Calculated properties

Task: estimate the optB88-vdW result for CuPd2Mg6 (11-20) in P-3m1, trigonal (9.1 Å slab) (remark: doubtful).
Answer: density of states within about 0.2 eV of the Fermi energy 0.382 states/eV per atom

Q: What does PBEsol give for ordered InP0.4Sb0.6 in Immm, orthorhombic?
A: The density of states within about 0.2 eV of the Fermi energy is 0.515 states/eV per atom, the Voigt–Reuss–Hill shear modulus is 20.25 GPa, the E_Hill is 54.83 GPa, the Poisson's ratio from the Hill-averaged bulk and shear moduli is 0.354, the longitudinal wave velocity of the polycrystalline aggregate is 3.635 km s⁻¹ and the speed of sound (shear waves, polycrystal) is 1.728 km s⁻¹.

Task: estimate the PBEsol result for CoCuLaP2 (100) in I-4m2, tetragonal (7.9 Å slab).
Answer: density of states within about 0.2 eV of the Fermi energy 0.706 states/eV per atom

Q: What does HSEsol give for Al3V5 (100) in I-4m2, tetragonal (7.4 Å slab)?
A: The density of states within about 0.2 eV of the Fermi energy is 0.488 states/eV per atom.

Task: estimate the PBEsol result for YGe (001) in I41/amd, tetragonal (10.6 Å slab).
Answer: density of states within about 0.2 eV of the Fermi energy 0.751 states/eV per atom

Q: What does r2SCAN+SOC give for the (100) surface of MgHf2In3 in Cmmm (4.2 Å film)?
A: The density of states within about 0.2 eV of the Fermi energy is 0.901 states/eV per atom.

Q: What does r2SCAN give for InAuMgCa in Cmc21, orthorhombic?
A: The density of states within about 0.2 eV of the Fermi energy is 0.400 states/eV per atom.

Q: What does optB88-vdW give for the (010) surface of IrRhAl4 in C2/m (3.6 Å film) (remark: doubtful)?
A: The density of states within about 0.2 eV of the Fermi energy is 0.387 states/eV per atom.